Simulation summary

| Crystal | System | Method | Remark | avg. OH–cation bond length (OH bound to 1 cation, negative polar face) [Å] | Mean atoms-in-molecules (AIM) charge of OH linked to 1 cation on the negatively poled face [e] | Average cation–OH bond length for 2-fold coordinated OH on the negative polar surface [Å] | ⟨q<sub>Bader</sub>⟩ for OH coordinated by 2 cations on the negative polar face [e] |
|---|---|---|---|---|---|---|---|
| a free-standing (111) film of 5 cation layers cut from polar orthorhombic (Pca21) HfO2 | polar axis c, with 1 H2O taken up on each face per 45 Å² cell | r2SCAN+rVV10 | not checked against measurements | 2.01 | -0.64 | 2.12 | -0.67 |